Formula	Space group	System	Functional	Remark	Result
Ge1 Hf1 N4 Si1	No. 6	-	PET-OMAD-S (machine-learned potential)	doubtful: the cell and its end members may not have kept one structure	mixing energy relative to GeSi2N4 and GeHf2N4 in the Pm structure 31.85 meV atom⁻¹
CsCl-type LuAu	-	(110) surface, 15.0 Å film	PBE	-	density of electronic states g(E) within roughly 0.2 eV on either side of the Fermi level 0.626 states/eV per atom
WGeSi	Cmcm	(001) surface, 9.2 Å film	PBE	-	density of electronic states g(E) within roughly 0.2 eV on either side of the Fermi level 0.615 states/eV per atom
C6 Ge2 Si1 Sn3	No. 8	(010) surface, 5.1 Å film	PBE	-	calculated bandgap energy 0.0 eV
Cu2Sb-type MnAlGe	P4/nmm	(100) surface, 3.8 Å film	PBEsol	-	net spin moment 1.0 μB per atom
C1 Li2 Sr2 Te1	No. 31	-	MACE-MPA-0 (machine-learned potential)	doubtful: it relaxed to a cell whose proportions differ from the given one's by over 8%; without LO-TO splitting	top zone-centre optical mode 500 1/cm
beta-InSe	-	Zn-for-In substitution, 1 in 16	PBE+D3(BJ)	doubtful	M_tot per cell 0.174 μ_B; max. atomic spin moment m_s 0.012 μ_B
K3NaCr2O8	P-3m1	Sr substituting for K (14-fold site), 1 in 6	PBE	-	energy of substitution -1.3 eV
TaW3GeSi7	Cm	-	PBE	-	density of electronic states g(E) within roughly 0.4 eV on either side of the Fermi level 0.220 states/eV per atom
Ag1 W4	No. 139	(110) surface, 9.1 Å film	PBEsol	-	density of electronic states g(E) within roughly 0.2 eV on either side of the Fermi level 0.761 states/eV per atom
α-ScHO2	Pnma	(010) surface, 6.5 Å film	PBE	-	E_vac − E_CBM 2.0 eV
L12 AgPt3	Pm-3m	(111) surface, 6.8 Å film	r2SCAN+rVV10	doubtful: it includes the strain energy of another functional's geometry	E_surf 1.8 J m⁻²
Nb1 O5 V1	No. 8	(010) surface, 5.5 Å film	PBEsol	-	calculated minimum vertical band gap 1.901 eV
HfZrV2Te8	P2/m	-	PBE+D3(BJ)	-	density of electronic states g(E) within roughly 0.4 eV on either side of the Fermi level 0.586 states/eV per atom; spin polarization around the Fermi energy 46.81 %; max. atomic spin moment m_s 1.340 μ_B
Nb1 Ta5	No. 10	(100) surface, 5.7 Å film	PET-OMat-S (machine-learned potential)	-	E_surf 2.6 J m⁻²
Ca2 O4 Pb1	No. 55	(010) surface, 4.9 Å film	r²SCAN	-	E_vac − E_VBM 5.2 eV